At the r2SCAN+rVV10 level, C10H7ClO (space group Pna21) shows a mean Bader basin volume (C) of 10.3 Å³, a mean Bader basin volume (H) of 5.8 Å³, a mean Bader basin volume (O) of 15.9 Å³ and a mean Bader basin volume (Cl) of 31.0 Å³.